{"compound": "Ba2HgPdO4", "space_group": "P4/mmm", "method": "r²SCAN+rVV10", "computed bandgap energy [eV]": 0.00}
{"compound": "Bi4Ti4O13Se", "space_group": "I-4", "method": "r²SCAN+rVV10", "computed bandgap energy [eV]": 1.97}
{"compound": "monoclinic LiGeAsO5", "space_group": "No. 12", "method": "hybrid DFT (HSE06)", "computed bandgap energy [eV]": 5.24}
{"compound": "monoclinic CaAlB3O7", "space_group": "No. 7", "method": "DD-r²SCANH", "computed bandgap energy [eV]": 9.52}
{"compound": "α-KNO3", "space_group": "Pnma", "method": "DFT (r2SCAN)", "computed bandgap energy [eV]": 3.49}
{"compound": "Y2Ge3", "space_group": "Immm", "method": "DFT (r2SCAN)", "computed bandgap energy [eV]": 0.00}
{"compound": "tetragonal Ag4CuI5", "space_group": "No. 82", "method": "DD-r²SCANH with spin-orbit coupling", "computed bandgap energy [eV]": 2.78}
{"compound": "triclinic CaCo4Sn2Sb10", "space_group": "No. 1", "method": "r²SCAN+rVV10", "computed bandgap energy [eV]": 0.25}
{"compound": "rhombohedral CsKSb", "space_group": "No. 166", "system": "start: r²SCAN", "method": "GW (G0W0 from r²SCAN)", "computed bandgap energy [eV]": 1.16}
{"compound": "rhombohedral ordered In0.5Ga1.5O3", "space_group": "No. 146", "method": "hybrid DFT (HSE06)", "computed bandgap energy [eV]": 3.90, "lab value": "In0.5Ga1.5O3 (alloy): band gap 4.55 eV (film)"}
{"compound": "cubic MgCuP", "space_group": "No. 216", "method": "hybrid DFT (HSE06)", "computed bandgap energy [eV]": 1.56}
{"compound": "orthorhombic BaLaScZrO6", "space_group": "No. 26", "method": "hybrid DFT (HSE06)", "computed bandgap energy [eV]": 5.13}
{"compound": "3R-MoS2", "space_group": "R3m", "method": "G0W0 with spin-orbit coupling", "computed bandgap energy [eV]": 1.37}
{"compound": "monoclinic GaAl2P3", "space_group": "No. 9", "method": "hybrid DFT (HSE06)", "computed bandgap energy [eV]": 2.29}
{"compound": "hexagonal Ba3MgTe2S3", "space_group": "No. 176", "method": "hybrid DFT (HSE06)", "computed bandgap energy [eV]": 0.69}
{"compound": "rhombohedral LiCu", "space_group": "No. 166", "method": "DFT (r2SCAN)", "computed bandgap energy [eV]": 0.00}
{"compound": "monoclinic Si7P8", "space_group": "No. 12", "method": "HSEsol", "computed bandgap energy [eV]": 0.53}
{"compound": "monoclinic BiZn(OH)Te2·5H2O", "space_group": "No. 8", "method": "hybrid DFT (HSE06)", "computed bandgap energy [eV]": 1.73}
{"compound": "MgB4", "space_group": "Pnma", "method": "hybrid DFT (HSE06)", "computed bandgap energy [eV]": 0.66}
{"compound": "rhombohedral LiAl3", "space_group": "No. 166", "method": "DFT-PBEsol", "computed bandgap energy [eV]": 0.00}
{"compound": "rhombohedral AlSeBr", "space_group": "No. 160", "method": "HSE06+D3", "computed bandgap energy [eV]": 3.84}
{"compound": "La2Ti4O11", "space_group": "P63/m", "method": "hybrid DFT (HSE06)", "computed bandgap energy [eV]": 3.45}
{"compound": "monoclinic Tl2TiOS2", "space_group": "No. 14", "method": "r²SCAN+rVV10", "computed bandgap energy [eV]": 1.82}
{"compound": "ZnAl3SiAs5", "space_group": "R3m", "method": "TASK", "computed bandgap energy [eV]": 0.00}